Computed values

We ran r²SCAN+rVV10 on a surface Al atom (bonded to 5 O, and to N of the adsorbate; 1.9 Å below the adsorbate-free surface's top heavy atom) beside intact adsorbed HNMe2 on amorphous Al2O3 with a surface OH density of 7.2 nm⁻² (coverage 0.90 per nm²) (remark: one small patch, and a learned potential made the glass; the surface is metastable, as it has a lower form) and found that its smallest bonded Al–O distance is 1.83 Å, its longest Al–O bond length is 2.15 Å and its aluminum–nitrogen bond distance to the adsorbate is 2.06 Å.